Formula  Symmetry  Theory  Computed band gap [eV]
RbPbI$_3$ (rubidium lead triiodide)  No. 62  HSE06+D3  3.09
As2OSe2  P-1  r2SCAN+rVV10  1.16
Mg$_2$CdSeS$_2$  No. 36  HSE06 hybrid DFT  3.45
Pd$_3$Ag$_5$  No. 166  rev-vdW-DF2  0.00
Cd$_3$TeS$_2$  No. 43  HSE06 hybrid DFT  1.67
Nb$_4$CuSi  No. 124  r2SCAN meta-GGA  0.00
Mg$_2$HgTe$_3$  No. 44  DD-RSH-CAM with spin-orbit coupling  2.20
Cd3SeS2  Fdd2  HSE06 hybrid DFT  1.89